DFT results

Q: What does r²SCAN give for Pd8Cu2Ag (C2/m, No. 12)?
A: The magnetisation is 0.041 T and the spin polarisation at Fermi level is -10 %.